{"compound": "Ti4C2AsSe", "space_group": "P-6m2", "method": "BEEF-vdW", "computed bandgap [eV]": 0.00}